DFT results

PET-OMat-S (machine-learned potential) predicts that L12 PtNi3 (Pm-3m) (at 4 GPa) has a V/N of 11.9 Å³/atom.